First-principles data

Crystal  Space group  System  Theory  Remark  Result
tetragonal Li<sub>4</sub>OBr<sub>2</sub>  I4/mmm, tetragonal  +2.25% axial strain in the [110] direction  PET-MAD-S 1.6 (machine-learned potential)  -  ΔE vs. the undeformed cell 1.593 meV/atom; σ<sub>uniaxial</sub> (tensile > 0) 1.471 GPa
tetragonal AgCd<sub>2</sub>InS<sub>4</sub>  I-42m, tetragonal  (001) biaxial strain, ε = -4.5%  r2SCAN+D3(BJ)-ATM  -  ΔE vs. the undeformed cell 14.94 meV/atom; mean biaxial stress (tension positive) -2.231 GPa
orthorhombic ordered Ga<sub>0.5</sub>Al<sub>0.5</sub>BN<sub>2</sub>  Amm2, orthorhombic  (001) biaxial strain, ε = -1.6%  PET-OMAD-S (machine-learned potential)  -  ΔE vs. the undeformed cell 6.352 meV/atom; mean biaxial stress (tension positive) -7.995 GPa
ZnO  F-43m  +2.4% uniaxial strain along [001], other dimensions held  PBEsol  -  ΔE vs. the undeformed cell 3.279 meV/atom; σ<sub>uniaxial</sub> (tensile > 0) 3.989 GPa
K2GeCl6  I4/m  +4.5% shear strain between [100] and [001]  PBEsol  -  ΔE vs. the undeformed cell 0.867 meV/atom; shear component of the stress tensor 0.249 GPa
Li3Sb  Fm-3m  +3% biaxial strain in the (001) plane, other dimensions held  SevenNet-0 (machine-learned potential)  -  ΔE vs. the undeformed cell 6.974 meV/atom; mean biaxial stress (tension positive) 1.898 GPa
Na3H2At  I4/mmm  +2% biaxial strain in the (001) plane, other dimensions held  PET-MAD-S 1.6+D3(BJ) (machine-learned potential)  -  ΔE vs. the undeformed cell 2.452 meV/atom; mean biaxial stress (tension positive) 0.922 GPa
orthorhombic AgHSe  Aem2, orthorhombic  (100) biaxial strain, ε = +1%  r2SCAN+rVV10  -  ΔE vs. the undeformed cell 0.361 meV/atom; mean biaxial stress (tension positive) 0.280 GPa
Pt2Mo-type VNi<sub>2</sub>  Immm, orthorhombic  +3% axial strain in the [001] direction  MEAM (force field)  -  ΔE vs. the undeformed cell 8.020 meV/atom; σ<sub>uniaxial</sub> (tensile > 0) 6.962 GPa
In4P3Sb  Amm2  +1.5% biaxial strain in the (100) plane, other dimensions held  PET-MAD-S 1.6 (machine-learned potential)  -  ΔE vs. the undeformed cell 5.190 meV/atom; mean biaxial stress (tension positive) 1.924 GPa
marcasite-type RuAs2  Pnnm  +3% uniaxial strain along [001]  LDA  -  ΔE vs. the undeformed cell 10.06 meV/atom; σ<sub>uniaxial</sub> (tensile > 0) 6.631 GPa
ZrAuGa  F-43m  -0.75% uniaxial strain along [001]  r2SCAN  -  ΔE vs. the undeformed cell 0.391 meV/atom; σ<sub>uniaxial</sub> (tensile > 0) -0.789 GPa
Cs3H2F  Immm  +1.5% biaxial strain in the (001) plane  r2SCAN+D3(BJ)  -  ΔE vs. the undeformed cell 1.090 meV/atom; mean biaxial stress (tension positive) 0.389 GPa
10H-SiC  P3m1, trigonal  (10-10) biaxial strain, ε = +0.5%  r2SCAN  -  ΔE vs. the undeformed cell 0.921 meV/atom; mean biaxial stress (tension positive) 2.833 GPa
tetragonal La<sub>2</sub>Mn<sub>2</sub>O<sub>3</sub>Te<sub>2</sub>  I4/mmm, tetragonal  (100) biaxial strain, ε = -2.4%  MACE-MPA-0 (machine-learned potential)  -  ΔE vs. the undeformed cell 9.147 meV/atom; mean biaxial stress (tension positive) -3.063 GPa
trigonal SnPtS<sub>2</sub>Se<sub>2</sub>  P-3m1, trigonal  (0001) biaxial strain, ε = +1%  r2SCAN+rVV10  -  ΔE vs. the undeformed cell 2.155 meV/atom; mean biaxial stress (tension positive) 1.524 GPa
trigonal ordered Ba<sub>0.5</sub>Sr<sub>0.5</sub>AlGaO<sub>4</sub>  P-3, trigonal  (0001) biaxial strain, ε = +1%  r2SCAN  -  ΔE vs. the undeformed cell 2.040 meV/atom; mean biaxial stress (tension positive) 2.299 GPa
BeS  P42/mnm  +3% biaxial strain in the (001) plane  PET-MAD-S 1.6 (machine-learned potential)  -  ΔE vs. the undeformed cell 14.46 meV/atom; mean biaxial stress (tension positive) 5.002 GPa
orthorhombic ordered YSc<sub>0.5</sub>In<sub>0.5</sub>N<sub>2</sub>  Cmmm, orthorhombic  biaxially strained by +2.4% in the (001) plane, cell otherwise fixed  r2SCAN  -  ΔE vs. the undeformed cell 19.94 meV/atom; mean biaxial stress (tension positive) 9.397 GPa
rock-salt ZrN  Fm-3m, cubic  shear strain of +6.75% between the [001] and [110] directions  rSCAN  doubtful  ΔE vs. the undeformed cell 20.05 meV/atom
rhombohedral GaBP<sub>2</sub>  R3m, rhombohedral  (0001) biaxial strain, ε = +3%  optPBE-vdW  -  ΔE vs. the undeformed cell 19.11 meV/atom; mean biaxial stress (tension positive) 5.966 GPa
ZnMg3S3Se  R3m  +1% biaxial strain in the (11-20) plane  PBEsol  -  ΔE vs. the undeformed cell 1.377 meV/atom; mean biaxial stress (tension positive) 0.982 GPa
ZnSnP2  P-4m2  -2% biaxial strain in the (001) plane  vdW-DF3-opt1  -  ΔE vs. the undeformed cell 6.545 meV/atom; mean biaxial stress (tension positive) -2.373 GPa
TlCdRhCl6  P312  +1% biaxial strain in the (10-10) plane, other dimensions held  r2SCAN  -  ΔE vs. the undeformed cell 0.814 meV/atom; mean biaxial stress (tension positive) 0.447 GPa
rhombohedral Pb<sub>3</sub>SnSe<sub>3</sub>Te  R3m, rhombohedral  (0001) biaxial strain, ε = -3%  LDA  -  ΔE vs. the undeformed cell 12.80 meV/atom; mean biaxial stress (tension positive) -2.429 GPa
hexagonal PbAt<sub>2</sub>  P6<sub>3</sub>mc, hexagonal  +2.4% axial strain in the [11-20] direction  rVV10  -  ΔE vs. the undeformed cell 1.314 meV/atom; σ<sub>uniaxial</sub> (tensile > 0) 0.391 GPa
orthorhombic GaCl  Cmcm, orthorhombic  +0.8% axial strain in the [001] direction  PET-OMat-S+D3(BJ) (machine-learned potential)  doubtful: it relaxed to a cell whose proportions differ from the given one's by over 8%  ΔE vs. the undeformed cell 0.350 meV/atom; σ<sub>uniaxial</sub> (tensile > 0) 0.529 GPa
chalcopyrite CuAlS<sub>2</sub>  -  +1% axial strain in the [001] direction  PBEsol+D3(BJ)+U  -  ΔE vs. the undeformed cell 0.298 meV/atom; σ<sub>uniaxial</sub> (tensile > 0) 0.573 GPa
orthorhombic Li<sub>2</sub>O  Pnma, orthorhombic  biaxially strained by +2.4% in the (001) plane, cell otherwise fixed  rigid-ion Morse (force field)  -  ΔE vs. the undeformed cell 4.682 meV/atom; mean biaxial stress (tension positive) 3.725 GPa
w-InN  -  biaxially strained by -4.5% in the (10-10) plane, cell otherwise fixed  r2SCAN  -  ΔE vs. the undeformed cell 69.71 meV/atom; mean biaxial stress (tension positive) -16.97 GPa
rhombohedral KMg<sub>4</sub>Sb<sub>3</sub>  R-3m, rhombohedral  biaxially strained by +3% in the (0001) plane, cell otherwise fixed  PBEsol  -  ΔE vs. the undeformed cell 14.15 meV/atom; mean biaxial stress (tension positive) 2.357 GPa
orthorhombic Al<sub>3</sub>NPAs  Imm2, orthorhombic  (001) biaxial strain, ε = -3%  r2SCAN  -  ΔE vs. the undeformed cell 16.61 meV/atom; mean biaxial stress (tension positive) -5.304 GPa